InGaAl2O6 (space group Cm)
functional: PBEsol
average volume per atom: 10.4 Å^3/atom

In2Ga2STe3 (space group P3m1)
functional: vdW-DF-cx
hole effective mass mh* harmonically averaged over directions: 0.133 m_e

ZrNb4 (space group C2/m)
functional: HSE06
ΔEf: 0.08 eV atom⁻¹

NiTa2Br12 (space group P-1)
functional: r2SCAN+rVV10
hole effective mass mh* harmonically averaged over directions: 0.799 m_e
largest local magnetic moment (spin contribution): 1.532 Bohr magnetons